Simulation summary

PBEsol on HSE06 geometries run on InGaZnO4 (IGZO) [P2/m], S_O center, Ga and Zn ordered in rows, charge +1, spin 1/2, on the O site with 2 Ga and 2 Zn at a mean 2.03 Å, about Cs symmetry, nucleus: O with 1 Ga at 1.87 Å and 2 Zn at 1.99 to 2.00 Å, 2.78 Å from the atom with the most spin, mean of 2 alike (remark: this charge is never the stable one) finished: isotropic ¹⁷O hyperfine coupling a = -20.5 MHz, axial ¹⁷O hyperfine coupling b (A∥ = a + 2b) = -14.0 MHz, quadrupole coupling eQVzz/h of ¹⁷O = 3.54 MHz, net spin on the atom (in its Voronoi cell) = 0.087 electrons
r2SCAN on r2SCAN+rVV10 geometries run on pristine (-111) facet of m-HfO2, surface O atom (bonded to 3 Hf, and to Hf of the adsorbate; 0.4 Å below the adsorbate-free surface's top heavy atom) beside intact adsorbed HfCp(NMe2)3, coverage = 0.76/nm2 finished: Bader charge of O (ground state) = -1.37 e, Bader charge of O (with the core hole, counting its charge) = -0.83 e
transition-state theory on rev-vdW-DF2//r2SCAN+rVV10 run on bare Ru(0001), reaction Hf(NMe2)4 → C8H23HfN4* + H* (by C-H scission; Hf(NMe2)4 = tetrakis(dimethylamido)hafnium) at a full inhibitor layer of pyridine (bound by pyridine → pyridine*; 2.5 per nm²), less one molecule per cell,, 1.57 nm² cell, gas at 10 Pa (remark: not checked against measurements; other bonds change too; the inhibitors move aside, over an unknown barrier; with estimated vibrations) finished: Arrhenius activation energy of the reaction from the adsorbed state (250 °C) = 0.09 eV, log10 of the rate constant of the reaction from the adsorbed state in s⁻¹ (250 °C) = 7.8, log10 of the reverse rate constant in s⁻¹ (250 °C) = 8.5, log10 of the reaction probability per collision (250 °C) = -2.8
DFT-PBEsol run on anatase polymorph of TiO2 with 1 O-site vacancy and substitution of 1 Ti by Sr per 8 formula units, most favorable arrangement found, P1 symmetry, no external stress, a ≤ b in the ideal anatase frame (remark: not checked against measurements; the anatase cell is probably only metastable; the anatase cell is partly reconstructed) finished: lattice constant a = 3.610 Å, lattice constant b = 3.819 Å, lattice constant c = 10.462 Å, volume per formula unit = 35.73 Å³, largest deviation of a cell angle from 90° = 5.9 degrees